compound, space group, case, theory, remark, result
Ag2AuSn2, P3m1, at 3 GPa, LDA, "doubtful: the cells may differ in a second way, such as a distortion that only some of them made, so their differences needn't come from the stated change", mean density of states in a window of roughly ±0.2 eV centred on EF 0.366 states/eV per atom
tetragonal Ru₂LaSiAs, I4mm, +1% (001) biaxial strain, optB88-vdW, -, mean density of states in a window of roughly ±0.2 eV centred on EF 0.426 states/eV per atom; elastic strain energy 3.131 meV atom⁻¹; mean in-plane stress (negative in compression) 2.739 GPa
cubic Zr-Ir-Co-Al compound ZrIrCoAl, F4̄3m, -, r²SCAN, -, mean density of states in a window of roughly ±0.2 eV centred on EF 0.264 states/eV per atom; average Fermi velocity 4.892 10⁵ m/s; degree of spin polarisation around EF 99.90 %; maximum spin magnetic moment on a single atom 1.320 μ_B
tetragonal Pt-Cu-Au compound Pt₂CuAu, I4/mmm, -, LDA, -, mean density of states in a window of roughly ±0.2 eV centred on EF 0.887 states/eV per atom; average Fermi velocity 3.746 10⁵ m/s
monoclinic MoOBr₂I₂, C2/m, -, rVV10, -, mean density of states in a window of roughly ±0.2 eV centred on EF 0.346 states/eV per atom; Hill-averaged shear modulus GH 16.14 GPa; E_Hill 41.42 GPa; Poisson's ratio from the Hill-averaged bulk and shear moduli 0.283
trigonal yttrium scandium silver germanide (YScAg₂Ge₂), P3m1, -, SCAN, -, mean density of states in a window of roughly ±0.2 eV centred on EF 0.159 states/eV per atom
tetragonal SrPt₂SiAl, I4̄m2, keeping the SrPt₂GaAl lattice, rev-vdW-DF2, -, mean density of states in a window of roughly ±0.2 eV centred on EF 0.485 states/eV per atom
cubic Ni-Au-Zn compound NiAu₂Zn, Fm3̄m, -, LAK, -, mean density of states in a window of roughly ±0.2 eV centred on EF 0.477 states/eV per atom; average Fermi velocity 7.530 10⁵ m/s
orthorhombic Ca-Zn-Au-Al compound CaZnAuAl, Cmc2₁, -, optB88-vdW, -, mean density of states in a window of roughly ±0.2 eV centred on EF 0.405 states/eV per atom
trigonal La₃Sb₂Se, P3̄m1, -, HSE, "doubtful: the k-mesh, or the interpolation on it, may be too coarse", mean density of states in a window of roughly ±0.2 eV centred on EF 0.312 states/eV per atom
trigonal Ti₂VS₃Se₃, P3m1, -, optB88-vdW, -, mean density of states in a window of roughly ±0.2 eV centred on EF 0.375 states/eV per atom; degree of spin polarisation around EF 8.85 %; maximum spin magnetic moment on a single atom 0.845 μ_B
tetragonal GaAlMn₂LaC, P4mm, -, HSE, -, mean density of states in a window of roughly ±0.2 eV centred on EF 0.352 states/eV per atom; degree of spin polarisation around EF -14.00 %; maximum spin magnetic moment on a single atom 3.450 μ_B